Computed values

Within r2SCAN meta-GGA, tetragonal BaSrHfFePN2H (P4/nmm) is found to have a shear modulus of 42 GPa and an E of 105 GPa. Within r2SCAN meta-GGA, orthorhombic Pd3Ge2 (Cmcm) is found to have a shear modulus of 48 GPa and an E of 129 GPa. Within r2SCAN meta-GGA, tetragonal YPt4In2 (I4/mmm) is found to have a shear modulus of 37 GPa and an E of 102 GPa. tetragonal CdIn2GeAs4 (I-42m) was studied in r2SCAN+rVV10, where its shear modulus equals 30 GPa and its E equals 77 GPa. Within r2SCAN meta-GGA, tetragonal Cs4OI2 (I4/mmm) is found to have a shear modulus of 4 GPa and an E of 11 GPa. Within r2SCAN+U, Fe4Mo2O9 (P-1) is found to have a shear modulus of 77 GPa and an E of 207 GPa. hexagonal B3O3N (P63/mmc) was studied in r2SCAN meta-GGA, where its shear modulus equals 63 GPa and its E equals 156 GPa. Within r2SCAN+U, orthorhombic Sr2Ni2O5 (Pbam) is found to have a shear modulus of 65 GPa and an E of 165 GPa. tetragonal MnTiO2 (I41/amd) was studied in r2SCAN+U, where its shear modulus equals 66 GPa and its E equals 175 GPa. orthorhombic TlMnO3 (Pnma) was studied in r2SCAN meta-GGA, where its shear modulus equals 56 GPa and its E equals 152 GPa. monoclinic ordered MoFeGe0.25Si0.75 (Pm) was studied in r2SCAN meta-GGA, where its shear modulus equals 92 GPa and its E equals 240 GPa. cubic Cu3Mg2AlO8 (P4332) was studied in r2SCAN+U, where its shear modulus equals 75 GPa and its E equals 196 GPa. Within r2SCAN meta-GGA, BaCu2S2 (Pnma) is found to have a shear modulus of 35 GPa and an E of 91 GPa. CaPd6TiSe2S6 (R-3) was studied in r2SCAN meta-GGA, where its shear modulus equals 23 GPa and its E equals 63 GPa. Within r2SCAN+U, ZnNiFeScO5 (P3m1) is found to have a shear modulus of 54 GPa and an E of 146 GPa. cubic Er2Mn2O7 (Fd-3m) was studied in r2SCAN+U, where its shear modulus equals 126 GPa and its E equals 317 GPa. Within r2SCAN meta-GGA, hexagonal BaAl(BO3)F2 (P-62c) is found to have a shear modulus of 43 GPa and an E of 109 GPa. trigonal Cd2SeI2 (P-3m1) was studied in r2SCAN+D4, where its shear modulus equals 12 GPa and its E equals 31 GPa. cubic AgCo3Ru4O12 (Im-3) was studied in r2SCAN meta-GGA, where its shear modulus equals 72 GPa and its E equals 197 GPa. Within r2SCAN+rVV10, monoclinic HgGeSe (P21/m) is found to have a shear modulus of 11 GPa and an E of 30 GPa. Ni4Pt3 (R-3m) was studied in r2SCAN meta-GGA, where its shear modulus equals 104 GPa and its E equals 270 GPa. Within r2SCAN+U+rVV10, BaNi2Fe8O13(TeO3)2 (R3) is found to have a shear modulus of 44 GPa and an E of 111 GPa. Within r2SCAN meta-GGA, orthorhombic CrCoSi (Pnma) is found to have a shear modulus of 125 GPa and an E of 301 GPa. rhombohedral LuCr2Mo5O12 (R3) was studied in r2SCAN+U, where its shear modulus equals 73 GPa and its E equals 196 GPa.